Computed values

Crystal  Space group  Case  Method  Remark  Result
FeSi (iron monosilicide)  No. 221  (110) surface, 9.7 Å film  HSE  -  density of electronic states g(E) within roughly 0.2 eV on either side of the Fermi level 0.213 states/eV per atom
AgCu$_9$ intermetallic  No. 65  (100) surface, 5.5 Å film  HSE  -  density of electronic states g(E) within roughly 0.2 eV on either side of the Fermi level 0.272 states/eV per atom
titanium vanadium carbide (TiVC)  No. 119  -  rMS-RPBEl  -  density of electronic states g(E) within roughly 0.2 eV on either side of the Fermi level 0.550 states/eV per atom
MnAl  Pm-3m  (110) surface, 18.5 Å film  HSE  -  density of electronic states g(E) within roughly 0.2 eV on either side of the Fermi level 0.308 states/eV per atom; spin polarization around the Fermi energy -42.28 %; largest atomic spin magnetic moment 4.162 μ_B
YNiIn$_2$ intermetallic  No. 63  (001) surface, 7.3 Å film  r²SCAN  -  density of electronic states g(E) within roughly 0.2 eV on either side of the Fermi level 0.807 states/eV per atom
Ag$_2$CuAl$_2$ intermetallic  No. 44  (010) surface, 7.5 Å film  DFT-LDA  -  density of electronic states g(E) within roughly 0.2 eV on either side of the Fermi level 0.438 states/eV per atom
Ca2PtAs2  C2/m  (110) surface, 7.9 Å film  r²SCAN-L  -  density of electronic states g(E) within roughly 0.2 eV on either side of the Fermi level 0.517 states/eV per atom
La3Ni4Si2  C2/m  (010) surface, 4.0 Å film  HSE  -  density of electronic states g(E) within roughly 0.2 eV on either side of the Fermi level 0.444 states/eV per atom
W$_3$Mo intermetallic  No. 129  (100) surface, 6.3 Å film  HSE  -  density of electronic states g(E) within roughly 0.2 eV on either side of the Fermi level 0.815 states/eV per atom
Co$_4$Ni intermetallic  No. 71  -  rVV10  -  density of electronic states g(E) within roughly 0.2 eV on either side of the Fermi level 1.103 states/eV per atom; spin polarization around the Fermi energy -72.41 %; largest atomic spin magnetic moment 1.627 μ_B
palladium nickel germanide (Pd$_2$NiGe$_4$)  No. 166  (11$\bar{2}$0) surface, 5.8 Å film  HSE12s  doubtful  density of electronic states g(E) within roughly 0.2 eV on either side of the Fermi level 0.286 states/eV per atom
copper phosphide (Cu$_2$P)  No. 225  (111) surface, 9.4 Å film  DFT-LDA  -  density of electronic states g(E) within roughly 0.2 eV on either side of the Fermi level 0.529 states/eV per atom
Nb2WMo  -  (110) film, about 9 Å thick, with Ta for the outermost Mo  DFT-LDA  -  density of electronic states g(E) within roughly 0.2 eV on either side of the Fermi level 0.895 states/eV per atom
barium rhodium germanide (BaRhGe$_3$)  No. 107  (100) surface, 6.8 Å film  r²SCAN+D3(BJ)-ATM  -  density of electronic states g(E) within roughly 0.2 eV on either side of the Fermi level 0.492 states/eV per atom
strontium ruthenium carbide (Sr$_3$RuC$_4$)  No. 12  (010) surface, 9.4 Å film  r²SCAN  -  density of electronic states g(E) within roughly 0.2 eV on either side of the Fermi level 0.657 states/eV per atom
Mg$_8$Ag$_6$Sn intermetallic  No. 148  (10$\bar{1}$1) surface, 12.8 Å film  HSE  -  density of electronic states g(E) within roughly 0.2 eV on either side of the Fermi level 0.353 states/eV per atom
ScAu intermetallic  -  (110)-oriented slab, about 14 Å thick, with Ti for the outermost Sc  optB88-vdW  -  density of electronic states g(E) within roughly 0.2 eV on either side of the Fermi level 1.120 states/eV per atom; spin polarization around the Fermi energy 40.80 %; largest atomic spin magnetic moment 1.540 μ_B
RuPt$_8$ intermetallic  No. 139  (110) surface, 5.9 Å film  r²SCAN  -  density of electronic states g(E) within roughly 0.2 eV on either side of the Fermi level 1.505 states/eV per atom
CrRu2  P63/mmc  (10-10) surface, 3.6 Å film  r²SCAN  -  density of electronic states g(E) within roughly 0.2 eV on either side of the Fermi level 1.085 states/eV per atom
Sc2NiIn2Sn4  Cmmm  (110) surface, 12.4 Å film  r²SCAN+rVV10  -  density of electronic states g(E) within roughly 0.2 eV on either side of the Fermi level 0.469 states/eV per atom
TiNi$_2$Cu intermetallic  No. 59  -  HLE17  -  density of electronic states g(E) within roughly 0.2 eV on either side of the Fermi level 0.583 states/eV per atom
W$_2$IrRh intermetallic  No. 139  (100) surface, 9.7 Å film  HSEsol  -  density of electronic states g(E) within roughly 0.2 eV on either side of the Fermi level 0.557 states/eV per atom
Pt$_3$In$_8$Ga intermetallic  No. 221  (111) surface, 7.4 Å film  GGA-PBEsol  -  density of electronic states g(E) within roughly 0.2 eV on either side of the Fermi level 0.393 states/eV per atom
ScAuSi  P-6m2  (11-20) surface, 6.3 Å film  r²SCAN  -  density of electronic states g(E) within roughly 0.2 eV on either side of the Fermi level 0.455 states/eV per atom